Crystal; Symmetry; Theory; Linear dichroism of the Cl K edge [Mb]; Depth of the Cl K edge's first peak under the conduction band by the Bethe-Salpeter equation [eV]
(ClF2)(PF6); Pcca, orthorhombic; BSE on r2SCAN; 1.32; 6.9